| Crystal | Space group | System | Theory | Remark | Work function [eV] |
|---|---|---|---|---|---|
| Pt₂AuSn₆(101̄0) surface | P3̄1m | film thickness 5.8 Å | PBEsol | - | 4.28 |
| Mg5La6Ag | Cmmm | (100) surface, 8.2 Å film | r²SCAN+SOC | - | 3.21 |
| YPt₄Ge(001) surface | Pmma | film thickness 20.5 Å | HSE06 | - | 3.82 |
| IrSnS₄ | P2/m | atomically thin sheet, 1 ML | r²SCAN+D3(BJ) | - | 6.51 |
| HfPdCuSi₂(100) surface | I4̄m2 | film thickness 7.5 Å | HSE12s | - | 4.27 |
| Fe₂IrAl₃(110) surface | P4/mmm | film thickness 8.2 Å | r2SCAN | doubtful | 4.74 |
| Zr₂B(112̄0) surface | R3m | film thickness 4.8 Å | PBEsol | doubtful: the cells may differ in a second way, such as a distortion that only some of them made, so their differences needn't come from the stated change | 3.29 |
| ZrTi2Nb6 | C2/m | (001) surface, 14.0 Å film | HSE12s+SOC | - | 4.49 |
| Hf₅Zr₂N₂(010) surface | C2/m | film thickness 4.4 Å | PBEsol | - | 3.52 |
| CrIr(112̄0) surface | P6̄m2 | film thickness 6.6 Å | PBEsol | - | 4.70 |
| TaPt(001) surface | Pmma | film thickness 5.0 Å | PBEsol | - | 4.27 |
| YbAuSb | P63mc | (10-10) surface, 4.0 Å film | r²SCAN+D4+SOC | - | 3.94 |
| Mg₂Ge(101̄0) surface | P6̄2m | film thickness 18.5 Å | HSE06 | - | 3.64 |
| Sc₂AuGa₃(112̄0) surface | P3m1 | film thickness 6.5 Å | AM05 | - | 3.99 |
| TiVMoPt(110) surface | F4̄3m | film thickness 4.3 Å | PBEsol | - | 4.48 |
| TiPt | - | thin film exposing the (110) face, ca. 8 Å thick | PBEsol | - | 4.37 |